DFT results

Q: What does r2SCAN on HSE06 geometries give for Cl on O's site next to Y on Zr's site in monoclinic ZrO2 [P21/c] (charge +1, spin 1/2, on the O site with 3 Zr at a mean 2.09 Å, about C1 symmetry, nucleus: Cl with 2 O at 2.37 to 2.70 Å, 3 Zr at 2.47 to 3.03 Å and 1 Y at 2.74 Å, part of the defect, 2.37 Å from the atom with the most spin) (remark: this charge is never the stable one; the isotropic part lacks core polarization; in a test radical the isotropic part was over 25% off the all-electron value)?
A: The a_iso(³⁵Cl) is 67.2 MHz and the anisotropic ³⁵Cl hyperfine parameter b (A∥ = a + 2b) is 27.8 MHz.

Q: What does PBEsol on HSE06 geometries give for the Ga-Cl pair (Ga(Al)–Cl(O)) in sapphire (Al2O3) (charge 0, spin 1/2, about C1 symmetry, nucleus: Cl with 3 Al at 2.13 to 2.23 Å and 1 Ga at 2.43 Å, part of the defect, 2.43 Å from the atom with the most spin) (remark: this charge is never the stable one; the isotropic part lacks core polarization; in a test radical the isotropic part was over 25% off the all-electron value)?
A: The a_iso(³⁵Cl) is 33.5 MHz and the anisotropic ³⁵Cl hyperfine parameter b (A∥ = a + 2b) is 4.97 MHz.